| formula | case | theory | remark | result |
|---|---|---|---|---|
| non-crystalline Ga-Zn oxide of metal composition Ga:Zn = 5:1 | Ga atom (bonded to 5 O; 3.26 Å from the defect) at interstitial H (charge +1; as a hydroxyl; nearest metals Ga at 2.5 Å, Ga at 2.6 Å, Ga at 2.6 Å, Ga at 2.7 Å and Ga at 3.3 Å) | LAK on r2SCAN geometries | such values missed their lab check; a learned potential made the glass; includes a lasting rearrangement of the glass | ⁷¹Ga QCC (C_Q) -16.1 MHz |
| amorphous Ga-Zn oxide (Ga:Zn = 2:1) | Ga atom (bonded to 5 O at 1.86 to 2.10 Å), defect-free, quenched sample 3 | r²SCAN | such values missed their lab check; a learned potential made the glass | ⁷¹Ga QCC (C_Q) 17.4 MHz; electric-field-gradient (EFG) asymmetry η 0.53 |
| a-Ga2O3 | Ga atom (bonded to 5 O; 1.99 Å from the defect) at an O vacancy (charge +2; the missing O was bonded to 3 Ga; nearest metals Ga at 1.4 Å, Ga at 2.0 Å, Ga at 2.3 Å, Ga at 2.7 Å and Ga at 3.3 Å) | LAK on r2SCAN geometries | such values missed their lab check; a learned potential made the glass | ⁷¹Ga QCC (C_Q) -16.4 MHz |